{"compound": "D022 vanadium trialuminide", "method": "PBE", "mean density of states in a window of roughly ±0.4 eV centred on EF [states/eV per atom]": 0.294}
{"compound": "bcc elemental tantalum", "method": "PBE", "mean density of states in a window of roughly ±0.4 eV centred on EF [states/eV per atom]": 1.317}
{"compound": "rhombohedral CaCd", "space_group": "R3̄m, rhombohedral", "method": "LDA", "mean density of states in a window of roughly ±0.4 eV centred on EF [states/eV per atom]": 0.634}
{"compound": "cubic AgRh₃", "space_group": "Pm3̄m, cubic", "method": "PBE", "remark": "doubtful", "mean density of states in a window of roughly ±0.4 eV centred on EF [states/eV per atom]": 1.674}
{"compound": "cubic indium metal", "space_group": "Im3̄m, cubic", "method": "LDA", "mean density of states in a window of roughly ±0.4 eV centred on EF [states/eV per atom]": 0.482}
{"compound": "AlB2-type scandium diboride", "space_group": "P6/mmm, hexagonal", "method": "LDA", "mean density of states in a window of roughly ±0.4 eV centred on EF [states/eV per atom]": 0.298}
{"compound": "Cu3AgBr4", "space_group": "Pm-3m", "method": "LDA+SOC", "mean density of states in a window of roughly ±0.4 eV centred on EF [states/eV per atom]": 0.327}
{"compound": "cubic Mg₃PbSe₄", "space_group": "Pm3̄m, cubic", "method": "WC", "mean density of states in a window of roughly ±0.4 eV centred on EF [states/eV per atom]": 0.048}
{"compound": "Pd", "space_group": "Fm-3m", "method": "r2SCAN", "remark": "doubtful", "mean density of states in a window of roughly ±0.4 eV centred on EF [states/eV per atom]": 1.549}
{"compound": "tetragonal Mg₂AgAuSb₂", "space_group": "P4̄m2, tetragonal", "method": "WC", "mean density of states in a window of roughly ±0.4 eV centred on EF [states/eV per atom]": 0.154}
{"compound": "hcp elemental magnesium", "space_group": "P6₃/mmc, hexagonal", "method": "PBEsol", "mean density of states in a window of roughly ±0.4 eV centred on EF [states/eV per atom]": 0.381}
{"compound": "BiH3", "space_group": "Pm-3m", "method": "MS2", "mean density of states in a window of roughly ±0.4 eV centred on EF [states/eV per atom]": 0.068}